Computed values

Within r2SCAN+rVV10 with dielectric-dependent hybrid r2SCAN band edges, tetragonal AlInP2(100) [zincblende (110)]/tetragonal AgInS2(110) (remark: not checked against measurements) is found to have a valence band offset Ev(film) − Ev(substrate) of 0.45 eV and a conduction band offset Ec(film) − Ec(substrate) of 1.06 eV.

single-layer HfSe2 supported on Pd(100) was studied in r2SCAN+rVV10, where its unrelaxed separation energy per unit area equals 1.318 J m-2, its interfacial spacing equals 2.208 Å, its contact work function equals 5.192 eV and its sheet-induced vacuum level shift equals -0.170 eV.

Within DFT-r2SCAN, a crystalline NbTaN2/a-Al2O3 stack (remark: a learned potential made the glass) is found to have a work function of the separated electrode of 4.888 eV and an unrelaxed interfacial separation energy per unit area of 1.042 J m-2.

Within r2SCAN+rVV10 with HSE06 band edges, orthorhombic Cu3AsS4(110)/orthorhombic AgCu2PS4(110) is found to have a valence band offset Ev(film) − Ev(substrate) of 0.33 eV and a conduction band offset Ec(film) − Ec(substrate) of -1.20 eV.

amorphous Si0.7Ba0.3O1.7 on GaN was studied in r2SCAN with hybrid band edges (remark: a learned potential made the glass; this method failed a lab check: barrier for electrons), where its conduction band offset (insulator minus the semiconductor) equals 2.881 eV.

monoclinic PbTi3O7(101)/hexagonal LaBr3(10-10) was studied in r2SCAN+rVV10 with HSE06 band edges, where its valence band offset Ev(film) − Ev(substrate) equals -0.49 eV and its conduction band offset Ec(film) − Ec(substrate) equals -1.61 eV.

WSTe/phosphorene bilayer was studied in r2SCAN+rVV10 with HSE06 band edges, where its conduction band offset Ec(top layer) − Ec(bottom layer) equals 0.785 eV.

the trigonal PtSe2(0001)/cubic PrMg2(111) interface was studied in r2SCAN+rVV10, where its work of separation per unit area equals 1.98 J m-2, its minimum interfacial distance equals 2.52 Å and its contact potential difference Φ(film) − Φ(substrate) equals 1.76 eV.

the tetragonal LaSF(001)/rhombohedral Ba3P2O8(0001) interface was studied in r2SCAN+rVV10, where its work of separation per unit area equals 0.26 J m-2, its minimum interfacial distance equals 3.39 Å and its interface dipole equals 0.47 eV.

the MoNi4/AlGaN2(10-10) metal-semiconductor junction was studied in r2SCAN with HSE06 band edges (remark: this method failed its lab check), where its n-type Schottky barrier equals 2.03 eV and its p-type Schottky barrier equals 2.15 eV.

the cubic Fe(110)/rhombohedral GaF3(10-14) interface was studied in r2SCAN+rVV10, where its minimum interfacial distance equals 2.00 Å and its interface dipole equals -2.79 eV.

the hexagonal Pt2Si3(10-10)/cubic AgBr(100) interface was studied in r2SCAN+rVV10 (remark: this method failed a lab check: work of separation), where its work of separation per unit area equals 1.10 J m-2.

ScPd on GaN(0001) was studied in DFT-r2SCAN, where its γ_int equals 0.72 J m-2.

the LaScO3(100)/Fe(110) interface was studied in r2SCAN+rVV10 with HSE06 band edges, where its n-type Schottky barrier equals 1.70 eV.

the hexagonal MoTe2(0001)/cubic MgSe2(110) interface was studied in r2SCAN+rVV10, where its work of separation per unit area equals 0.32 J m-2, its minimum interfacial distance equals 2.89 Å and its interface dipole equals -0.36 eV.

the CuAl2/AlN(10-10) metal-semiconductor junction was studied in r2SCAN with HSE06 band edges (remark: this method failed its lab check), where its n-type Schottky barrier equals 2.61 eV and its p-type Schottky barrier equals 3.00 eV.

Within r2SCAN+rVV10, the cubic ZrRh3(100)/hexagonal Ru2B3(10-12) interface is found to have a work of separation per unit area of 4.89 J m-2, a minimum interfacial distance of 1.97 Å and a contact potential difference Φ(film) − Φ(substrate) of -0.28 eV.

the Ga0.5Al0.5N–Ga0.8125Al0.1875N heterointerface on AlN(0001) was studied in HSE06 + SOC (remark: this method failed a lab check: barrier for holes), where its valence band offset Ev(first layer) − Ev(second layer) equals -0.291 eV.

the Mg/AlGaAs2(110) metal-semiconductor junction was studied in r2SCAN with HSE06 band edges (remark: this method failed a lab check: a barrier's change between two contacts on one III–V crystal; this method failed a lab check: a barrier's change between two nitrides or other such compounds on Si or Ge), where its n-type Schottky barrier equals 0.75 eV and its p-type Schottky barrier equals 0.99 eV.

Within r2SCAN+rVV10, the cubic TaN(100)/rhombohedral Ba3V2O8(01-12) interface (remark: this method failed a lab check: work of separation) is found to have a work of separation per unit area of 1.04 J m-2.

R32 Ni3Se2(11-20) on P4/nmm LiOH(001) was studied in r2SCAN+rVV10, where its minimum interfacial distance equals 2.02 Å and its interface dipole equals 2.72 eV.

Within DFT-r2SCAN, crystalline NbC on amorphous HfO2 with 2 O/nm² between them (remark: a learned potential made the glass) is found to have a work function of the separated electrode of 5.479 eV and an unrelaxed interfacial separation energy per unit area of 3.143 J m-2.

Within r2SCAN+rVV10, the B2S2O9 homobilayer (remark: this method failed a lab check: normal stiffness) is found to have a normal stiffness Kn of 42.7 GPa/nm.

Within r2SCAN+rVV10 with HSE06 band edges, monoclinic GdNbO4(010)/cubic C(110) (remark: 4f levels left out) is found to have a valence band offset Ev(film) − Ev(substrate) of -2.29 eV and a conduction band offset Ec(film) − Ec(substrate) of -2.40 eV.